First-principles data

At the DFT-r2SCAN level, Sc6ZnSe3S2 [C2/m, No. 12] shows a S quadrupolar coupling constant CQ (absolute value) of 0.139 MHz and a highest-frequency S NQR line of 0.074 MHz.
At the r²SCAN+rVV10 level, Cs2NaDyBr6 [Fm-3m] shows a formation enthalpy of -2.11 eV per atom.
According to r²SCAN+U, MnSn2TeO8 [Cmmm] has a Mn-3d N(EF) per eV per Mn atom of 0.50, a Sn-5s N(EF) per eV per Sn atom of 0.027, a Sn-5p N(EF) per eV per Sn atom of 0.004, a Te-5s N(EF) per eV per Te atom of 0.040, a Te-5p N(EF) per eV per Te atom of 0.002 and an O-2p N(EF) per eV per O atom of 0.059.
At the DFT-r2SCAN level, PbHgP14 [Pnma, No. 62] shows a valence-band separation Ev1 − Ev2 of 0.02 eV.
At the DFT-r2SCAN level, In2Ag2Sr [C2/m, No. 12] shows a minimum Ag–In interatomic distance of 2.78 Å and a minimum Sr–Ag interatomic distance of 3.41 Å.
According to r²SCAN+rVV10, C8H4O4Zn [P2_1/c, No. 14] has an effective electron mass in the b direction of 2.8 m_0, an effective mass mn* for electrons 5° away from the c axis of 14 m_0 and an electron effective mass m* along a direction tilted 5° from the reciprocal axis a* of 26 m_0.
According to r²SCAN+rVV10, HgCs2I2F2 [I4/mmm, No. 139] has an occupation n_2p per F atom of 5.8 and an occupied F 2p band center relative to the valence band maximum of -1.81 eV.
According to DFT-r2SCAN, IrCaAs [I4_1md, No. 109] has an occupation n_5d per Ir atom of 8.3, an occupied Ir 5d band center relative to the Fermi level of -2.71 eV, an occupation n_4s per As atom of 1.7, an occupied As 4s band center relative to the Fermi level of -12.11 eV, an occupation n_4p per As atom of 3.9 and an occupied As 4p band center relative to the Fermi level of -4.24 eV.